U₂O₂Te(1 0 3) surface in I4/mmm, tetragonal, top layer O, then U | r²SCAN | outer atoms move out from slab middle (O) -0.12 Å
Sr2Fe3O3Se2 in Pbam, (010) surface, ending in Se over Sr | r²SCAN | outer atoms move out from slab middle (Se) 0.01 Å
Al₂SeO₆(0 0 1) surface in Pnnm, orthorhombic, top layer half a plane of SeO₂, then 2 O | r²SCAN | outer atoms move out from slab middle (Se) -0.11 Å | outer atoms move out from slab middle (O) 0.57 Å
Zr₃Te(1 1 0) surface in I-4, tetragonal, top layer Zr, then Zr and Zr | r²SCAN | outer atoms move out from slab middle (Zr) -0.35 Å
CaSeO4 in Cmce, (010) surface, ending in O over CaSeO2 | r²SCAN | outer atoms move out from slab middle (O) 0.02 Å
Heusler DyPd₂Sn(1 1 1) surface, top layer half a plane of Sn, then Pd | r²SCAN | outer atoms move out from slab middle (Sn) -0.18 Å
LaInTeO₆(10-10) surface in P-31c, trigonal, top layer In (out of InTeO₂), then 2 O, TeO₂ (out of InTeO₂) and 2 O | r²SCAN | outer atoms move out from slab middle (In) -0.27 Å
C12H8Ca2O6 in P21/c, (010) surface, ending in H over HO2 | r2SCAN+rVV10 | outer atoms move out from slab middle (H) 0.17 Å
Ba₃Lu₂O₇(1 0 1) surface in I4/mmm, tetragonal, top layer half a plane of Ba, then O | r²SCAN | outer atoms move out from slab middle (Ba) -0.24 Å
Sr2GeSe2S2 in Ama2, (100) surface, ending in half a plane of Sr over Se | r2SCAN+rVV10 | outer atoms move out from slab middle (Sr) -0.38 Å
SrGaTeO₅(0 0 1) surface in C2/c, monoclinic, top layer half a plane of Te, then O | r²SCAN | outer atoms move out from slab middle (Te) -0.36 Å
Ag₅SiO₄(1 1 0) surface in Pnnm, orthorhombic, top layer 2 O (out of Ag₂O₂), then 2 Ag (out of Ag₂O₂) and Si | r²SCAN | outer atoms move out from slab middle (O) -0.13 Å
RbGdTe₄(1 0 0) surface in P4/nbm, tetragonal, top layer 2 Te, then RbGd | r2SCAN+rVV10 | outer atoms move out from slab middle (Te) 0.07 Å
Ba₂ZnF₆(3 1 1) surface in Cmce, orthorhombic, top layer half a plane of F, then 2 F and 2 F | r²SCAN | outer atoms move out from slab middle (F) -0.37 Å
Mo₂As₃(0 0 1) surface in C2/m, monoclinic, top layer MoAs, then As | r²SCAN | outer atoms move out from slab middle (As) 0.11 Å | outer atoms move out from slab middle (Mo) -0.20 Å
zincblende beryllium telluride(1 1 0) surface, top layer BeTe, then BeTe | r²SCAN | outer atoms move out from slab middle (Be) -0.48 Å | outer atoms move out from slab middle (Te) 0.14 Å
RhAuIn₄(0 0 1) surface in P4/mmm, tetragonal, top layer half a plane of Au, then 2 In | r²SCAN | outer atoms move out from slab middle (Au) -0.36 Å
copper palladium nitride (PdCu₃N) in Pm-3m, cubic, (1 1 1) face, top layer half a plane of N, then PdCu₃ | r²SCAN | outer atoms move out from slab middle (N) -0.26 Å
BaLaRh₄(1 0 0) surface in F-43m, cubic, top layer half a plane of La, then 2 Rh | r²SCAN | outer atoms move out from slab middle (La) -0.63 Å
α-magnesium pyrovanadate(0 0 1) surface in P2₁/c, monoclinic, top layer O (out of MgVO), then half a plane of O, MgV (out of MgVO) and O | r²SCAN | outer atoms move out from slab middle (O) 0.08 Å
Sr3ScCrO6 in R-3c, (10-11) surface, ending in half a plane of Cr over O | r2SCAN+U | outer atoms move out from slab middle (Cr) -0.09 Å
niobium diantimonide (NbSb₂) in C2/m, monoclinic, (1 0 -1) face, top layer Sb, then Sb and Nb | r²SCAN | outer atoms move out from slab middle (Sb) -0.11 Å
Rh₂MoO₆(1 1 0) surface in P4₂/mnm, tetragonal, top layer O (out of 3 O), then 2 O (out of 3 O) and Rh₄Mo₂O₆ | r²SCAN | outer atoms move out from slab middle (O) 0.04 Å
C₁₄H₆K₂O₁₈Tb₂(0 1 -1) surface in P-1, triclinic, top layer H (out of HO), then half a plane of H, K, O, O (out of HO) and H | r2SCAN+rVV10 | outer atoms move out from slab middle (H) -0.47 Å
sodium yttrium oxide (NaYO₂) in C2/c, monoclinic, (2 4 -1) face, top layer NaYO₂, then NaYO₂ | r²SCAN | outer atoms move out from slab middle (Na) 0.09 Å | outer atoms move out from slab middle (Y) -0.08 Å
α-zinc pyrovanadate(1 1 1) surface in C2/c, monoclinic, top layer O, then O, O and ZnV₂O | r²SCAN | outer atoms move out from slab middle (O) -0.18 Å
Mg₂Ga₂S₅(0001) surface in P-3m1, trigonal, top layer S, then Ga | r2SCAN+rVV10 | outer atoms move out from slab middle (S) 0.00 Å
TiCuIn(1 1 0) surface in Cmcm, orthorhombic, top layer In, then Cu | r²SCAN | outer atoms move out from slab middle (In) -0.08 Å
cobalt monogermanide (CoGe) in Pnma, orthorhombic, (0 0 1) face, top layer Ge, then Co | r²SCAN | outer atoms move out from slab middle (Ge) -0.10 Å
δ-Pd₂Al₃(0001) surface, top layer Al, then Pd | r²SCAN | outer atoms move out from slab middle (Al) -0.09 Å
BaCaMnTe₃(1 3 0) surface in Cmcm, orthorhombic, top layer Mn, then Ba | r2SCAN+rVV10 | outer atoms move out from slab middle (Mn) -0.31 Å
BaPtGa₂(0 1 0) surface in Cmcm, orthorhombic, top layer Ba, then 2 Ga | r²SCAN | outer atoms move out from slab middle (Ba) -0.23 Å